Computed values

When a (001) slab of Ti₄VN₅ (Immm) (22.2 Å film) is calculated with r²SCAN, the surface energy is 2.96 J m⁻².

We ran GGA-PBE on a (112̄0) slab of wurtzite gallium phosphide (5.8 Å film) and found that its surface energy is 0.70 J m⁻². Experiment gives GaP (F-43m) a surface energy of 2.6 J/m² (single crystal, (100) face, indentation bend fracture).

When a (112̄0) slab of TiTaSi₂ (R3̄m) (3.6 Å film) is calculated with GGA-PBE, the surface energy is 1.74 J m⁻².

We ran PET-OMat-S (machine-learned potential) on a (101̄0) slab of ordered Hg₀.₅Zn₀.₅S (P6₃mc) (3.4 Å film) and found that its surface energy is 0.16 J m⁻².

We ran GGA-PBEsol on a (010) slab of HfZrCN (P2₁/m) (6.5 Å film) and found that its surface energy is 3.36 J m⁻².

We ran PET-MAD-S 1.6+D3(BJ) (machine-learned potential) on the (001) surface of NaH (Fm-3m) (16.8 Å film) and found that its surface energy is 0.41 J m⁻².

When a (100) slab of ordered Mg₀.₅Zn₀.₅F₂ (P4̄2₁m) (4.7 Å film) is calculated with GGA-PBE, the surface energy is 0.52 J m⁻².

We ran LDA on a (0001) slab of α2-Ti₃Ga (16.1 Å film) (remark: doubtful: it includes the strain energy of another functional's geometry) and found that its surface energy is 2.26 J m⁻².

We ran MACE-MPA-0 (machine-learned potential) on a (112̄0) slab of hexagonal lanthanum oxide (P3̄m1) (7.8 Å film) and found that its surface energy is 0.99 J m⁻².

When the (100) surface of SrSnP (P4/nmm) (6.5 Å film) is calculated with MACE-MPA-0 (machine-learned potential), the surface energy is 0.66 J m⁻².

When the (10-10) surface of wurtzite AlN (P63mc) (16.2 Å film) is calculated with SCAN (remark: doubtful: it includes the strain energy of another functional's geometry), the surface energy is 2.42 J m⁻².

We ran GGA-PBEsol on a (100) slab of ordered Si₁.₅Ge₀.₅C (I4̄m2) (9.8 Å film) and found that its surface energy is 1.15 J m⁻².